First-principles data

amorphous InGaZnO4 of low density (4.75 g/cm³), Ga atom (bonded to 4 O; 3.22 Å from the defect) at an O vacancy holding two H (charge 0; as two H on metals; the missing O was bonded to 2 In, 1 Ga and 1 Zn; nearest metals In at 2.0 Å, Ga at 2.3 Å, Zn at 2.6 Å, In at 2.6 Å and Zn at 3.5 Å) by r²SCAN (remark: not checked against measurements; a learned potential made the glass; includes a lasting rearrangement of the glass; with the core hole its sign may differ) => initial-state Ga 1s core-level shift (CLS) from the mean Ga binding energy in the defect-free film -0.18 eV, Ga 1s binding energy shift without final-state effects, relative to the same atom in the absence of the defect 0.26 eV
GaN (P63mc) with Bi on 6.25% of the N sites (2.7×10²¹ cm⁻³), periodic array of neutral dopants, at the undoped r2SCAN lattice, no spin-orbit coupling by TASK on r2SCAN geometries (remark: the same calculation in HSE06 missed its lab check; other states lie between the host-like edges) => theoretical doped-minus-undoped band gap difference using the host-like band edges 0.008 eV
orthorhombic Sb₂S₃, Cr incorporated on the Sb sublattice, 4c site, 5-fold coordinated by sulfur, average site–S distance 2.70 Å by DD-RSH-CAM => dNN(Cr–S) at q = -3 2.51 angstrom, Δr(Cr) from the lattice site, q = -3 0.21 angstrom
substitutional O replacing the dangling-bond N of the Ga3 back-bonded site near a Si₃N₄–polar GaN interface, 1.1 Å inside GaN from interface 2, Si₃N₄/GaN on the (0001̄) N face by HSE06 (remark: one site in one model; a metastable level; the carrier is trapped on other atoms nearby; this method missed its lab check) => (+1/0) charge transition level above the VBM of GaN 0.74 eV